HSE06 hybrid DFT run on Ba2Ga2Al2Se7S [Cm] (remark: doubtful: it includes the strain energy of another functional's geometry) finished: mixing enthalpy with respect to P4/nbm BaGaAlS4 and P4/nbm BaGaAlSe4 = 2.308 meV per atom